DFT results

GGA-PBEsol run on InTaO4 [C2/m], +1.5% uniaxial strain along [010], other dimensions held finished: static k value = 17.5
GGA-PBEsol run on tantalum vanadium oxide (Ta3VO10) [No. 1] finished: static k value = 50.8
r²SCAN run on cesium zinc arsenide (CsZnAs) [No. 12] finished: static k value = 10.8
r²SCAN run on sodium strontium lead chloride (Na2SrPbCl6) [No. 146], on the lattice of Na2SrPbBr6 finished: static k value = 13.7
GGA-PBEsol run on BaAl2O4 (barium monoaluminate) [No. 182], +1.8% shear strain between [1-100] and [0001] finished: static k value = 14.2
GGA-PBEsol run on copper gallium aluminum oxide (Cu2GaAlO4) [No. 164] finished: static k value = 10.0
GGA-PBEsol run on calcium magnesium aluminum carbide (Ca2MgAl6C6) [No. 162] (remark: doubtful) finished: static k value = 23.5
r2SCAN+D3(BJ)-ATM run on strontium calcium arsenide (SrCa2As2) [No. 164], +1.2% biaxial strain in the (0001) plane finished: static k value = 13.1